Simulation summary

compound & symmetry & case & functional & remark & result \\
\hline
molybdenum phosphide (MoP) & P6̄m2 & interstitial Ti (Tiᵢ) diffusion & PBEsol on r2SCAN geometries & not checked against measurements & barrier to migration parallel to the (001) plane 0.73 eV; migration energy for three-dimensional diffusion 0.89 eV; highest saddle-point energy along the Ti diffusion path relative to bulk Ti 6.27 eV \\
Ni₂Al₃ intermetallic & P3̄m1 & Pd diffusing by the vacancy mechanism, on the Al sublattice, in a pair with one Al vacancy & RPBE on r2SCAN geometries & not checked against measurements; activation energies built on it missed their lab check & barrier to migration parallel to the (001) plane 1.12 eV; upper-bound activation energy for migration in three dimensions 1.67 eV; maximum saddle-point energy of the dopant-moving jumps, with the lowest dopant–vacancy pair as zero 1.12 eV \\
tantalum nitride Ta₄N₅ & I4/m & interstitial Ca (Caᵢ) diffusion & optB86b-vdW on r2SCAN geometries & not checked against measurements & migration energy for three-dimensional diffusion 5.40 eV; highest saddle-point energy along the Ca diffusion path relative to bulk Ca 5.30 eV \\
dimolybdenum carbide (Mo₂C) & Pbcn & interstitial Li (Liᵢ) diffusion, axes a < c < b & RPBE on r2SCAN geometries & not checked against measurements & migration energy for three-dimensional diffusion 1.46 eV; highest saddle-point energy along the Li diffusion path relative to bulk Li 4.44 eV \\
zinc-blende silicon carbide & - & interstitial Mn (Mnᵢ) diffusion, path: the lowest for long-range travel, charge +1 & PBEsol & a change of spin could lower the barrier; not checked against measurements & diffusion barrier 2.79 eV; pressure derivative of the migration barrier, dE_m/dP 7.4 Å3; dE_m/dε for in-plane biaxial strain, (001) plane (ε > 0 in tension, min. over orientations) -145 meV/%; highest slope of migration energy vs. tensile biaxial strain in the (001) plane among hop orientations -112 meV/%; minimum strain derivative of the migration barrier over orientations, uniaxial stress along [110] (tensile strain positive) -183 meV/%; largest (most positive) strain coefficient of the migration energy among orientations, under uniaxial tension along [110] 29 meV/% \\
trinickel silicide (Ni₃Si) & Pm3̄m & Nb diffusing by the vacancy mechanism, on the Ni sublattice, in a pair with one Ni vacancy & RPBE on r2SCAN geometries & not checked against measurements; an upper bound; activation energies built on it missed their lab check & migration energy for three-dimensional diffusion 0.88 eV; maximum saddle-point energy of the dopant-moving jumps, with the lowest dopant–vacancy pair as zero 0.30 eV \\
Mo₃Al intermetallic & Pm3̄n & Au diffusing by the vacancy mechanism, on the Mo sublattice, in a pair with one Mo vacancy & r²SCAN & not checked against measurements; an upper bound; activation energies built on it missed their lab check & diffusion barrier along [010] 3.68 eV; upper-bound activation energy for migration in three dimensions 4.12 eV; maximum saddle-point energy of the dopant-moving jumps, with the lowest dopant–vacancy pair as zero 2.51 eV \\
OsAl intermetallic & Pm3̄m & K diffusing by the vacancy mechanism, on the Os sublattice, in a pair with one Os vacancy & RPBE on r2SCAN geometries & not checked against measurements; an upper bound; activation energies built on it missed their lab check & migration energy for three-dimensional diffusion 3.00 eV; maximum saddle-point energy of the dopant-moving jumps, with the lowest dopant–vacancy pair as zero 0.29 eV \\